Calculated properties

[optB88-vdW] (001)-oriented AlTa3 surface (Cmcm, orthorhombic), 4.7-Å-thick slab: work function = 4.97 eV
[DFT (PBEsol)] Cu2BiO3 (P21/c): volume = 13.3 Å³ per atom
[DFT (PBEsol)] (100)-oriented V2Se3 surface (P-1, triclinic), 12.3-Å-thick slab (remark: not the ground state; doubtful): work function = 4.51 eV
[PET-OMat-S (machine-learned potential)] (010)-oriented AlGa5Co6 surface (Cmmm, orthorhombic), 12.0-Å-thick slab: surface energy = 1.37 J/m²